Task: estimate the CHGNet 0.3.0 (machine-learned potential) result for a sheet of C (-2.4% biaxial strain in its plane).
Answer: lowest optical phonon at the zone centre (negative if imaginary) 292.9 cm⁻¹

Q: What does PBE+U give for Na2Cr3GaO8 (C2/c, monoclinic)?
A: The lattice constant a is 10.52 Å, the lattice constant b is 6.120 Å, the lattice constant c is 10.70 Å and the β of the conventional cell is 109.9 °.

Q: What does DFT-PBEsol give for Ba8As4OH2 (I4/mmm)?
A: The mean electron effective mass is 0.21 m_e.

Task: estimate the SCAN result for a sheet of CrMoO6 (remark: doubtful).
Answer: ionization energy 8.57 eV

Q: What does SCAN give for Mo2Co (Fm-3m, cubic)?
A: The calculated band gap is 0.00 eV.

Task: estimate the optB86b-vdW result for Cs2MoNaF6 (Fm-3m, cubic) (+1.2% biaxial strain in the (111) plane).
Answer: net magnetic moment 0.30 μB/atom

Task: estimate the DFT-r2SCAN result for Ga2AlPAs2 (Pm, monoclinic).
Answer: lattice constant a 6.858 Å, lattice constant b 3.960 Å, lattice constant c 9.698 Å, density 4.379 g/cm³, mean distance to the nearest neighbour 2.402 Å and β of the conventional cell 90.03 °

Task: estimate the r²SCAN+D3(BJ) result for ordered Ge0.25Si0.75O2 (C2/m, monoclinic).
Answer: volume 8.1 Å³/atom

Q: What does DFT-PBEsol give for PbFe2ZrO6 (R3, rhombohedral)?
A: The formation energy is -1.86 eV/atom.

Q: What does DFT-PBE give for cubic perovskite CsCdF3 (+1.2% shear strain between [001] and [110])?
A: The lowest optical phonon at the zone centre (negative if imaginary) is 71.20 cm⁻¹, the mean electronic relative permittivity is 2.611 and the long-wavelength refractive index (mean over directions) is 1.616.

Q: What does DFT-PBE give for monoclinic AlNbO4 (-0.5% uniaxial strain along [100]) (remark: doubtful)?
A: The hole mass (harmonic mean over directions) is 3.118 m_e.

Task: estimate the DFT-r2SCAN result for ordered PdSe0.75S1.25 (R3, rhombohedral) (+2% biaxial strain in the (10-10) plane) (remark: doubtful: the average over energy may be far from the value at the Fermi level itself, and can even change the other way).
Answer: density of states within about 0.4 eV of the Fermi level 0.546 states/eV per atom

Q: What does rev-vdW-DF2 give for Ge2SbGaTe5 (P3m1, trigonal) (-1.6% biaxial strain in the (0001) plane) (remark: doubtful)?
A: The density of states within about 0.2 eV of the Fermi level is 0.335 states/eV per atom and the energy relative to the unstrained cell is 3.348 meV/atom.

Task: estimate the PW91 result for CuCo (P-3m1, trigonal).
Answer: density of states within about 0.4 eV of the Fermi level 0.709 states/eV per atom and largest spin moment on one atom 1.607 μB

Q: What does r²SCAN+D3(BJ) give for Sn2GeSiO8 (P2/m)?
A: The mean electron effective mass is 0.24 m_e.

Q: What does PBE0 give for Sc2Ge2Se5 (P-3m1, trigonal)?
A: The calculated smallest direct gap is 1.860 eV.

Task: estimate the DFT-HSE06 result for Cu2CdSnO4 (P-3m1, trigonal) (-0.75% biaxial strain in the (0001) plane).
Answer: net magnetic moment 0.07 μB/atom

Q: What does DFT-PBEsol give for MgCd2ZnTe4 (Cm, monoclinic) (+3% shear strain between [100] and [010])?
A: The mean electron effective mass is 0.09 m_e.

Task: estimate the DFT-PBEsol result for Sr2Hg4CdAl (R-3m) (on the lattice of Sr2Hg4CdIn).
Answer: mean distance to the nearest neighbour 3.194 Å and mean distance from the Al site to its 14 nearest neighbours 3.412 Å

Task: estimate the DFT (LDA) result for Pb2CGe (P-4m2, tetragonal).
Answer: volume 24.5 Å³/atom

Task: estimate the DFT-PBE result for GeSi2 (P3m1, trigonal).
Answer: bulk modulus 79 GPa

Task: estimate the DFT-PBE result for HfNbO4 (I41/amd) (-0.75% biaxial strain in the (100) plane).
Answer: volume 10.5 Å³/atom

Q: What does SevenNet-l3i5 (machine-learned potential) give for Ca2BiNbO6 (Pmm2, orthorhombic)?
A: The volume is 17.2 Å³/atom.

Q: What does DFT (LDA) give for TaGe (I41md, tetragonal)?
A: The volume is 17.1 Å³/atom.